Simulation summary

Formula	Symmetry	System	Theory	Remark	Result
gaseous VBr2⁻	-	quintet, anion of: vanadium dibromide	ωB97X-D3(BJ)	-	harm. freq. (mode 1/4, ascending) 38 cm⁻¹; harm. freq. (mode 2/4, ascending) 63 cm⁻¹; harm. freq. (mode 3/4, ascending) 161 cm⁻¹; harm. freq. (mode 4/4, ascending) 305 cm⁻¹
single Ru adatom on Cu(100) with In in a quarter of its top layer	-	-	r2SCAN+rVV10	the added element's arrangement is assumed	d_min(adatom–Cu) at the saddle point of the lowest-energy hopping path 2.32 Å; saddle-point height over the outermost atom of the clean surface, lowest-energy hopping path 1.38 Å; q_Bader at the saddle point of the easiest hop -0.07 e; abs(ms) of the adatom from Hirshfeld partitioning, saddle point of the lowest-barrier hop 2.40 Bohr magnetons
tetragonal CaCu2Ge2	I4/mmm	DFT-r2SCAN optimised crystal structure	DFT-HSE06	-	ballistic conductance per unit area across the (001) plane 0.690 ×10¹⁵ S/m²; ballistic conductance per unit area across the (100) plane 0.539 ×10¹⁵ S/m²; ballistic conductance per unit area across the (110) plane 0.541 ×10¹⁵ S/m²; ballistic conductance per unit area across the (101) plane 0.571 ×10¹⁵ S/m²; ballistic conductance per unit area across the (111) plane 0.555 ×10¹⁵ S/m²
Si	-	C_Si-Co_i associate, charge 0, C2v symmetry, local vibrational mode: the highest of 3 found about its light atoms	HSE06 at r2SCAN's lattice	further local modes may be missing	vibrational wavenumber in the harmonic approximation using a cell with 64 sites and a single k point 651 cm⁻¹
the gas-phase ion-pair formation e⁻ + acnac → CH3C(O)CHC(CH3)NCH2⁺ + H⁻ + e⁻	-	parent molecule: the neutral radical of the 4-methylamino-3-penten-2-onato ligand	CCSD(T)//ωB97X-D3(BJ)	not checked against measurements	thermochemical threshold at 0 K 9.33 eV
the gas-phase reaction V(NiPr2)4 → V(NiPr2)3 + NiPr2	-	-	a collision-limit estimate on r2SCAN-D4//PBE0-D3(BJ)	not checked against measurements	log10 of the upper-bound first-order rate constant (s⁻¹) in the high-pressure limit at 200 °C -0.9; log10 of the upper-bound first-order rate constant (s⁻¹) in the high-pressure limit at 300 °C 3.0; log10 of the upper-bound first-order rate constant (s⁻¹) in the high-pressure limit at 400 °C 5.7
Nb4AlC3 MAX phase	-	DFT-r2SCAN optimised crystal structure	PBEsol + Boltzmann transport with a constant mean free path	the same calculation in r2SCAN missed its lab check; so anisotropic that a polycrystal's value can lie far from the mean	apparent Hall density at T = 295 K based on the magnitude of the average RH 0.624 ×10²² cm⁻³; Hall-effect mobility at 295 K per nm of carrier mean free path 4.42 cm² V⁻¹ s⁻¹
alpha-Co	-	migration of the Ta_Co–Va_Co pair, path: the lowest for long-range travel	RPBE	a rival form or path lies close; this method missed its lab check	lowest principal component of the activation elastic dipole tensor, transition state minus the orientation average of the ground state (positive if the crystal expands) -1.5 eV; intermediate principal component of the activation elastic dipole, saddle point minus orientation-averaged ground state (positive if it expands the crystal) 4.4 eV; largest eigenvalue of ΔPij = Pij(saddle) − ⟨Pij(ground state)⟩ averaged over orientations (positive for lattice expansion) 7.0 eV
O vacancy with added H near the interface of nitrided SiO2 on the polar faces of 4H-SiC	-	0.9 Å into the amorphous SiO2 from interface 1, the Si face, (0001), of 4H-SiC against nitrided SiO2	TASK	one site in one model; shallow levels aren't counted	equilibrium charge state for EF = E_VBM of 4H-SiC 1 e; q(EF = EC), 4H-SiC -1 e
bare W(110)	-	reaction MoCl5 → MoCl4* + Cl* at a full inhibitor layer of HCOOH (bound by HCOOH → CHO2* + ½ H2; 7.4 per nm²), 1.48 nm² cell, gas at 10 Pa	transition-state theory on r2SCAN+rVV10	not checked against measurements; from a constrained structure, not a true saddle; the inhibitors move aside, over an unknown barrier; the top may be a constrained point on the way into the layer; with estimated vibrations	log10(A / s⁻¹) for the reaction from the adsorbed state at 400 °C 13.2; lg(k/s⁻¹) for the reaction starting from the adsorbed state, 400 °C 4.4
ScAl7N8	Cm	interstitial Ti, an ordered alloy, with the pure elements as reservoirs	DFT-HSE06	a lower state may be missing; a hybrid suits this metal reservoir poorly; not checked against measurements	E_form at the VBM (q = 0) 6.47 eV; E_form at the VBM (q = -3) 21.85 eV
hydroxylated α-Al2O3(0001), with 15.3 bridging OH per nm²	-	band of the skeletal bend at Mo bonded to five F and O (one mode per cell) at the reacting site before the step O-MoF5* + H2O → O-MoF4(OH)* + HF (earlier: MoF6 binds at O-H and loses F as HF), 1.4 nm² cell	DFT-PBEsol	not checked against measurements; less sure, as it couples to atoms that were held	absolute IR intensity A per cell (E-field perpendicular to the surface) 11 km/mol
amorphous-phase InGaZnO4	-	O atom (neighbours Ga at 1.87 Å (which has 4 O), Ga at 1.93 Å (4 O), Ga at 1.93 Å (4 O)), quenched, defect-free, sample ID 3, 1 eV broadening applied, energy calibrant: measured ZnO peak	r2SCAN with half a core hole	such values missed their lab check; a learned potential made the glass	photon energy at which the O K-edge absorption cross section first reaches 0.25 Mb 533.05 eV; centroid energy of the O K-edge absorption spectrum between 528 and 548 eV 539.14 eV; energy of the 1st of 3 peaks in the oxygen K-edge X-ray absorption spectrum 535.5 eV; energy of the 2nd of 3 peaks in the O K-edge XANES 540.7 eV; oxygen K-edge NEXAFS peak position (3rd peak out of 3) 544.9 eV
GaP	-	Ta_Ga center	DFT-HSE06	-	dNN(Ta–P) at q = +2 2.39 Å; Ta off-site displacement, q = +2 0.10 Å; dNN(Ta–P) at q = +1 2.41 Å; Ta off-site displacement, q = +1 0.08 Å; dNN(Ta–P) at q = 0 2.41 Å; Ta off-site displacement, q = 0 0.04 Å
[Hf(HO2)(OH)3(H2O)2] = [Hf(O2)(OH)3(H2O)2]⁻ + H⁺ in aqueous solution	-	ligand, in any protonation state: peroxide	ωB97M-V/C-PCM//B3LYP-D4 with no outer waters and a literature proton hydration energy	the same calculation in ωB97M-V/SMD missed its lab check	pKa value at 25 °C 7.2
Cl at the Σ11 (113)[1-10] symmetric tilt grain boundary of fcc Rh	-	area per solute atom of 0.84 nm²	RPBE	only its sign in r2SCAN was checked against measurements	change in Griffith work of interfacial separation per solute atom (Rice-Wang, negative if embrittling), solute at the energetically preferred site on either fracture surface -4.37 eV